DFT results

Formula  Case  Theory  Remark  ¹⁷O quadrupole coupling C_Q (eQV_zz/h) [MHz]  EFG tensor asymmetry
amorphous InGaZnO₄ with a low mass density of 5.24 g cm⁻³  O atom (bonded to 2 In and 2 Zn at 1.97 to 2.26 Å), undefected host, quenched structure no. 7  r2SCAN  such values missed their lab check; a learned potential made the glass  -1.79  0.84